Within RPBE on r2SCAN geometries, one impact of a neutral 25 eV Br atom on bare monoclinic HfO2(-111) (incident along the normal, on a line that passes 0.80 Å from O 1.2 Å below the top and 1.59 Å from Hf 1.2 Å below the top, slab at 0 K, at the moment of the greatest force on the projectile) (remark: not checked against measurements; one trajectory, not a mean) is found to have a potential energy referenced to the undisturbed surface and a distant projectile of 11.89 eV.

Within DFT (r2SCAN), one impact of a neutral 25 eV Ar atom on reconstructed adsorbate-free β-Si$_{3}$N$_{4}$(0001) (incident along the normal, aimed at a point 0.1 Å from the highest Si atom, on a line that passes 0.10 Å from Si 0.6 Å below the top and 1.66 Å from N at the top, slab at 0 K, at the moment of the greatest force on the projectile) (remark: not checked against measurements; one trajectory, not a mean) is found to have a potential energy referenced to the undisturbed surface and a distant projectile of 14.46 eV.

One impact of a neutral 25 eV Kr atom on Si(100)-(2×1), with one Cl on each dimer atom (incident along the normal, aimed at a point 0.1 Å from the highest Si atom, on a line that passes 0.75 Å from Cl 1.9 Å above the top and 0.10 Å from Si at the top, slab at 0 K, at the moment of the greatest force on the projectile) was studied in r2SCAN+rVV10 on r2SCAN geometries (remark: not checked against measurements; one trajectory, not a mean), where its potential energy referenced to the undisturbed surface and a distant projectile equals 7.66 eV.

Within RPBE on r2SCAN geometries, one impact of a neutral 50 eV Ar atom on clean (100) surface of Si$_{0.5}$Ge$_{0.5}$ with a p(2×2) arrangement of buckled dimers (incident along the normal, aimed at a point 0.1 Å from the highest Si atom, on a line that passes 0.10 Å from Si 0.9 Å below the top and 1.97 Å from Ge 3.1 Å below the top, slab at 0 K, at the moment of the greatest force on the projectile) (remark: not checked against measurements; one trajectory, not a mean) is found to have a potential energy referenced to the undisturbed surface and a distant projectile of 24.05 eV.

One impact of a neutral 15 eV Ar atom on Mo(110)-(2×1)-O, 0.5 ML O in threefold hollow sites (incident along the normal, on a line that passes 0.97 Å from Mo 0.1 Å below the top and 1.70 Å from Mo at the top, slab at 0 K, at the moment of the greatest force on the projectile) was studied in DFT (r2SCAN) (remark: not checked against measurements; one trajectory, not a mean), where its potential energy referenced to the undisturbed surface and a distant projectile equals 9.95 eV.

Within r2SCAN+rVV10 on r2SCAN geometries, one impact of a neutral 25 eV Ar atom on a-Al$_{2}$O$_{3}$ with F (reconstructed) (incident along the normal, on a line that passes 0.41 Å from Al 1.6 Å below the top and 1.94 Å from O 0.8 Å below the top, slab at 0 K, at the moment of the greatest force on the projectile) (remark: not checked against measurements; one trajectory, not a mean; a learned potential made the glass) is found to have a potential energy referenced to the undisturbed surface and a distant projectile of 13.52 eV.